{"compound": "the gas-phase dissociative electron attachment e⁻ + WF5(NEt2) → WF5 + NEt2⁻", "method": "PBE0-D3(BJ)//ωB97X-D3(BJ)", "remark": "not checked against measurements", "0 K thermochemical threshold energy [eV]": 2.48}
{"compound": "CH3C(CH)NCCHN* → CH3C(C)NCCHN* + H* on Al/Co-terminated CoAl(110)", "method": "harmonic transition-state theory on RPBE//rev-vdW-DF2", "decadic logarithm of the forward rate coefficient in s⁻¹ at 200 °C": 13.0, "decadic logarithm of the forward rate coefficient in s⁻¹ at 300 °C": 13.1, "decadic logarithm of the forward rate coefficient in s⁻¹ at 400 °C": 13.1, "log10 of the backward rate constant in site⁻¹ s⁻¹ at 300 °C and unit coverages": 7.2}
{"compound": "Ge–H bond scission in GeH3-H by F⁻(aq)", "system": "reactants plus 3 explicit H2O, etchant conc. 1 M, direct non-adduct route", "method": "PBE0-D3(BJ)/SMD//B3LYP-D4", "remark": "this method missed its lab check", "reactant-complex free energy at 25 °C, referenced to the free reactants [kJ mol⁻¹]": 28.6, "Gibbs free energy of activation for Ge–F bond formation, Ge–H bond cleavage and H transfer at 25 °C relative to the separated reactants [kJ mol⁻¹]": 161.1, "relative free energy of the product complex (PC) at 25 °C, with the sum of the isolated reactants set to zero [kJ mol⁻¹]": 50.3}
{"compound": "the gas-phase reaction Ru(tmm)(CO)2 + Si(OH)(CH3)(OSiH3)2 → RuH(OSi(CH3)(OSiH3)2)(tmm)(CO)2", "system": "second reactant: a molecular model of a silanol beside a methyl; surface modeled: a low-k organosilicate; tmm: trimethylenemethane", "method": "PW6B95-D3(BJ)//ωB97X-D3(BJ)", "remark": "not checked against measurements; the pair has a much lower bound form, so the molecule may stay on the site instead; a species has a lower, rearranged form; a species is a high-lying triplet, not what would really form", "ΔH of reaction at 298 K [kJ mol⁻¹]": 147.6}
{"compound": "gas-phase reaction ReCp(C2H4)(CO)2 → ReCp(CO)2 + C2H4", "method": "ωB97M-V//PBE0-D3(BJ)", "remark": "not checked against measurements", "BDE at 298 K [kJ mol⁻¹]": 218.3, "reaction free energy at 298 K and 1 bar [kJ mol⁻¹]": 168, "reaction free energy at 500 K and 1 bar [kJ mol⁻¹]": 133, "reaction free energy at 700 K and 1 bar [kJ mol⁻¹]": 100}
{"compound": "amorphous SiO2 with 4.1 OH groups/nm²", "system": "C atom (in C7H8OSi; bonded to H and 2 C; one of 5 alike) of the adsorbed product of the step O-H* + O-SiPh(OMe)2* → (O)2SiPh(OMe)* + MeOH (earlier: SiPh(OMe)3 binds at O-H and loses OMe as MeOH), surface coverage 0.69 nm⁻²", "method": "HSE06 ΔSCF on r²SCAN+rVV10 geometries", "remark": "not checked against measurements; one small patch, and a learned potential made the glass; the surface is metastable, as it has a lower form; the product may have lower forms", "core-level C 1s binding-energy shift (relative to C bonded to H and 2 C in gaseous SiPh(OMe)3, 1.39 and 1.40 Å from its heavy neighbours) [eV]": 0.26}
{"compound": "Bi/1H-WSe2 monolayer with one upper-face Se monovacancy (one Bi atom, no substrate)", "method": "HSE06+rVV10 on r²SCAN+rVV10 geometries", "remark": "the same calculation in r2SCAN+rVV10 missed its lab check", "E_bind at the most favourable binding site, free-atom reference, positive when bound [eV]": 3.38, "ΔETS for atom permeation, referenced to the gas-phase atom [eV]": 4.30, "energy at the global minimum site vs. adatom on the pristine sheet [eV]": -3.03, "ETS for penetration vs. adatom on the pristine sheet [eV]": 4.65}
{"compound": "wurtzite AlN with Sc on 8.33% of the cation sites", "system": "(0001) film at +1% biaxial strain, one quasi-random Al44Sc4N48 cell", "method": "r²SCAN+rVV10", "remark": "not checked against measurements", "static relative permittivity εr normal to c at constant strain": 8.34, "static dielectric constant along c at fixed strain": 10.29}
{"compound": "Pt2Al3", "space_group": "P-3m1", "system": "off-center C on Pt's site", "method": "PBEsol", "remark": "not checked against measurements", "E_f − E_f,min for C sites, Pt-rich limit bounded by zero native defect formation energy [eV]": 0.70, "E_f − E_f,min for C sites, Al-rich limit bounded by zero native defect formation energy [eV]": 0.00, "formation energy above that of the most favorable C site, for chemical potentials at the middle of their allowed range [eV]": 0.00}
{"compound": "amorphous InGaZnO4 (cooled at 270 K/ps)", "system": "O atom (neighbours Ga at 1.91 Å (which has 4 O), Zn at 1.94 Å (3 O), Zn at 2.02 Å (3 O), Zn at 2.21 Å (6 O); 3.03 Å from the defect) at an O vacancy (charge 0; the missing O was bonded to 1 In, 1 Ga and 2 Zn; nearest metals Ga at 1.5 Å, In at 1.9 Å, Zn at 2.2 Å, Zn at 2.5 Å and In at 3.5 Å), 1 eV broadening, energy scale calibrated to ZnO's measured peak", "method": "r²SCAN with half a core hole", "remark": "such values missed their lab check; a learned potential made the glass", "E_onset (O K-edge, σ = 0.25 Mb) [eV]": 532.06, "O K-edge XAS centroid (528–548 eV) [eV]": 538.79, "O K-edge NEXAFS peak position (1st of 2) [eV]": 533.5, "energy of the 2nd of 2 maxima in the oxygen K-edge X-ray absorption spectrum [eV]": 537.8}
{"compound": "polar orthorhombic (Pca21) ZrO2 with Ca on 3.12% of the cation sites and compensating vacancies on 1.56% of the O sites", "system": "(111) layer under equibiaxial strain of -2%, one Zr31CaO63 special quasi-random cell, domain-wall-free polarization reversal through the tetragonal phase", "method": "PBEsol", "remark": "not checked against measurements", "ΔEsw (switching barrier) [meV per formula unit]": 29.9, "ΔE(reversed − initial), same dopant site occupancy [meV per formula unit]": 18.6, "spontaneous polarisation along c, taken as half the switched charge [μC/cm2]": 52.2}
{"compound": "gaseous PtBr⁻", "system": "singlet, anion of: platinum monobromide", "method": "ωB97X-D3(BJ)", "Hirshfeld charge of the platinum atom [e]": -0.53, "Hirshfeld charge of the bromine atom [e]": -0.47}
{"compound": "electron-impact fragmentation of Co(CO)2 gas into the anion Co(CO)⁻ and the cation CO⁺", "method": "ωB97M-V//ωB97X-D3(BJ)", "remark": "not checked against measurements; the double hybrid and the other functionals disagree; spin-contaminated", "0 K thermochemical threshold energy [eV]": 15.19}
{"compound": "bixbyite In2O3", "space_group": "Ia-3, cubic", "system": "Se_O center, charge +2, atom: O with 1 Se at 1.84 Å and 2 In at 2.26 Å, 1.8 Å from the defect", "method": "r²SCAN ΔSCF", "remark": "such values missed their lab check", "O 1s core-electron binding energy shift (ΔCEBE) relative to the pristine lattice [eV]": 2.17, "initial-state contribution to the O 1s core-level shift relative to the perfect crystal [eV]": 2.32, "screening contribution to the O 1s binding-energy shift with respect to the pristine crystal [eV]": -0.15}
{"compound": "BO(ads) → B(ads) + O(ads) on γ-TiAl(110) (Al-terminated)", "method": "RPBE//rev-vdW-DF2", "remark": "not checked against measurements", "ΔE_rxn (species adsorbed separately) [eV]": 0.04}
{"compound": "reaction Ru(chd)(CO)3* → Ru(chd)(CO)2* + CO* on Al-terminated RuAl(100)", "system": "chd: 1,3-cyclohexadiene", "method": "rev-vdW-DF2", "remark": "this method puts whole depositions too far uphill; an adsorbed state has a lower form, perhaps behind a barrier", "ΔE_rxn (species adsorbed separately) [eV]": -1.32}
{"compound": "H2O2 adsorbed on amorphous Si3N4 with 4.3 NH2 and 4.3 NH per nm²", "system": "coverage 0.86 per nm², intact", "method": "r²SCAN+rVV10", "remark": "one small patch, and a learned potential made the glass; the surface is metastable, as it has a lower form", "slab deformation energy [eV]": 0.12, "deformation energy of the adsorbate [eV]": 0.16, "interaction energy of the deformed adsorbate and surface [eV]": -1.32, "non-local dispersion part of the adsorption energy [eV]": -0.20, "ZPE change on adsorption [eV]": 0.07, "maximum harmonic frequency of the adsorbate [cm⁻¹]": 3343}
{"compound": "α-GeSe", "system": "F_i center", "method": "r²SCAN+rVV10", "QTAIM charge of the F atom with the defect in the +1 charge state [e]": -0.75, "QTAIM charge of the F atom with the defect in the -1 charge state [e]": -0.77}
{"compound": "HfSiO4 with an amorphous structure", "system": "reaction Hf-O + NH3 → Hf-NH2 + H-O of one molecule with one Hf-O bond, for cleavage of one 1.97 Å bond chosen for its low transition- and final-state energies, with attack on Hf bound to 6 O and the leaving O bridging 2 Hf at 107°", "method": "r²SCAN+rVV10", "remark": "this method missed its lab check on reaction energies; a learned potential made the glass; other bonds change too; the search is unsure in glasses with a metal; the attacked bond doesn't fully break", "Gibbs free energy of reaction at 25 °C with each gas at 1 bar [eV]": -0.56, "Gibbs free energy of reaction at 400 °C with each gas at 1 bar [eV]": 0.06, "Gibbs free energy of reaction at 900 °C with each gas at 1 bar [eV]": 0.83}
{"compound": "amorphous Al2O3 surface at a coverage of 7.2 F atoms per nm²", "system": "surface Al atom (bonded to F and 3 O; 1.6 Å below the adsorbate-free surface's top heavy atom) beside intact adsorbed AlMe2Cl, surface coverage 0.90 nm⁻²", "method": "HSE06 ΔSCF on r²SCAN+rVV10 geometries", "remark": "its lab check passed, but had no case like this; one small patch, and a learned potential made the glass; the surface is metastable, as it has a lower form; a bond of the surface opens", "Al 2p3/2 relative binding energy (substrate line set to zero) [eV]": -0.12}
{"compound": "cubic CoSi", "space_group": "P213, cubic", "system": "unsupported 0.66-nm-thick nanosheet with (100) faces, made, 12 atomic layers thick, Co/Si termination on both sides, each cut 0.87 Å above the adjacent Co/Si layer, ordered F adsorption on the top side at a coverage of 5.2 atoms/nm²", "method": "r2SCAN", "remark": "magnetic here, unlike the bulk, perhaps spuriously", "relaxed interlayer spacing d_1,2 (layers numbered from the top, negative as they have exchanged places) [Å]": -0.289, "optimized spacing between layers 2 and 3, counted from the top surface [Å]": 0.784, "optimized spacing between layers 3 and 4, counted from the top surface [Å]": 0.246}
{"compound": "F substitutional at the S site of freestanding single-layer GaS", "method": "rev-vdW-DF2", "remark": "such values missed their lab check", "donor level (+/0) above Ev [eV]": 1.32, "donor level (+/0) below Ec [eV]": 1.11, "position of the +1/0 defect transition level relative to E_vac [eV]": -5.13, "acceptor level (0/−) above Ev [eV]": 1.70, "acceptor level (0/−) below Ec [eV]": 0.73, "position of the 0/-1 defect transition level relative to E_vac [eV]": -4.75}
{"compound": "an interstitial O2 molecule in amorphous In-Zn oxide (In:Zn = 1:3)", "system": "mean over sites beside voids", "method": "DD-PBE0", "remark": "a learned potential made the glass; not checked against measurements, and a related check on crystals missed", "effective correlation energy U [eV]": 0.46}
{"compound": "Si-I", "system": "(C_Si–Co_i) defect complex, charge 0, spin 1/2, about C2v symmetry, nucleus: Si with 4 Si at 2.35 to 2.36 Å, 4.56 Å from the atom with the most spin, mean of 4 alike", "method": "DD-PBE0 on HSE06 geometries", "Voronoi spin population of the atom [electrons]": 0.010}
{"compound": "product complex of the gas-phase ligand exchange SiH3N(CH3)2 + Al(C2H5)3 → SiH2(CH2CH3)(N(CH3)2) + AlH(C2H5)2", "system": "calculated as a singlet", "method": "ωB97M-V//ωB97X-D3(BJ)", "remark": "not checked against measurements", "ΔH(298 K) relative to separated reactants [kJ mol⁻¹]": -117.0}
{"compound": "bare TiN(100) versus amorphous SiO2 with 4.1 OH per nm²", "system": "initial uptake of dicarbonyl(methylcyclopentadienyl)(nitrosyl)molybdenum after the inhibitor acetylacetone (enol) (100 Pa; a full layer wherever it stays), precursor pressure at the surface 10 Pa", "method": "transition-state theory on rev-vdW-DF2//r²SCAN+rVV10 (no better than guessing on published processes)", "remark": "this method missed its lab check on sticking probabilities; first steps on ideal surfaces, not a film's selectivity; one patch of a glass that a learned potential made; the limits are for a further step that takes 1 s or no time; the slab has a lower form; this approach missed its lab check on selectivity; uptake on TiN(100) may be too low", "lower limit of log10 of the uptake rate on TiN(100) over that on SiO2 at 150 °C": -36.1, "lower limit of log10 of the uptake rate on TiN(100) over that on SiO2 at 250 °C": -29.6, "lower limit of log10 of the uptake rate on TiN(100) over that on SiO2 at 350 °C": -25.3, "upper end of the estimated range of log10 of the TiN(100)-to-SiO2 uptake rate ratio at 150 °C": -12.4, "upper end of the estimated range of log10 of the TiN(100)-to-SiO2 uptake rate ratio at 250 °C": -10.5, "upper end of the estimated range of log10 of the TiN(100)-to-SiO2 uptake rate ratio at 350 °C": -9.2}
{"compound": "MnP-type NiSi with Al substituted on Si sites at the (101) twin boundary", "system": "solute replacing Si at 3.2 Å from the GB plane, coverage of 1 atom per 1.01 nm²", "method": "r2SCAN", "remark": "not checked against measurements", "segregation energy E_seg (zero: solute substituting in bulk NiSi, negative: bound) [eV]": -0.12}
{"compound": "O interstitial in a TiN(001)/monoclinic ZrO2(010)/TiN(001) stack containing 5.5 additional O per nm²", "system": "in m-ZrO2, 10.4 Å from the electrode surface plane at interface 1, areal density 9.2×10¹³ cm⁻²", "method": "HSE06", "remark": "one site in one model; the defect moves or rebonds away from this site", "stable charge state for EF at the electrode Fermi level [e]": -2, "Bader electron transfer from the defect to the electrode": -0.73, "shortest interatomic distance from the O atom to a bonded neighbor, Zr [Å]": 2.02, "charge state of the O atom by Bader charge partitioning [e]": -1.31}
{"compound": "gas-phase reaction Mo(iPr-amd)3 → Mo(iPr-amd)2 + iPr-amd", "system": "iPr-amd: N,N'-diisopropylacetamidinato", "method": "a collision-limit estimate on ωB97M-V//PBE0-D3(BJ)", "remark": "not checked against measurements", "log10 of the upper-bound first-order rate constant (s⁻¹) in the high-pressure limit at 200 °C": -20.5, "log10 of the upper-bound first-order rate constant (s⁻¹) in the high-pressure limit at 300 °C": -13.0, "log10 of the upper-bound first-order rate constant (s⁻¹) in the high-pressure limit at 400 °C": -7.7}
{"compound": "*SiHF → *SiF + *H on NbSi2(10-12) (Si-terminated)", "method": "rev-vdW-DF2", "dTS(Si-H), breaking bond [Å]": 1.95, "rigid-slab imaginary frequency at the first-order saddle point, given as a positive number [cm⁻¹]": 321, "Q_ads^TS (Bader, net) [e]": -0.45, "zero-point energy correction to the forward activation energy [eV]": -0.06}
{"compound": "Ru", "space_group": "P63/mmc", "system": "C migration by the interstitial mechanism, in the fastest direction, along [001]", "method": "r²SCAN + harmonic transition-state theory", "remark": "this method missed its lab check on diffusivities", "base-10 logarithm of the diffusivity D (m²/s) at 100 °C": -26.0, "base-10 logarithm of the diffusivity D (m²/s) at 400 °C": -17.2, "base-10 logarithm of the diffusivity D (m²/s) at 800 °C": -13.0, "activation energy for diffusion from the Arrhenius slope at 400 °C [eV]": 1.48, "log₁₀ of the diffusivity prefactor in m²/s at 400 °C": -6.1}
{"compound": "hexagonal CuSr", "space_group": "P63/mmc, hexagonal", "system": "r2SCAN-relaxed structure", "method": "HSE06", "remark": "without dispersion, so weakly bound layers or chains may lie too far apart", "(ρ₀λ)_a, constant mean free path [×10⁻¹⁶ Ω m²]": 20.1, "(ρ₀λ)_c, constant mean free path [×10⁻¹⁶ Ω m²]": 19.2, "product of bulk resistivity and electron mean free path ρ0λ (constant λ, conductivity averaged over directions) [×10⁻¹⁶ Ω m²]": 19.8}